- Al2B6N5P3 (P3m1, #156): DFT-PBEsol volume 9.2 Å³ per atom
- ordered Hg0.5Zn0.5S (P63mc, #186), constrained to the HgZnSe2 lattice: Stillinger-Weber (force field) bulk modulus 54 GPa
- BaB2PbO6 (R-3, #148): DFT (LDA) mean electron effective mass 0.86 electron masses
- Fe2Co (P-3m1, #164), +1.2% biaxial strain parallel to (0001): HSE12s theoretical band gap 0.00 eV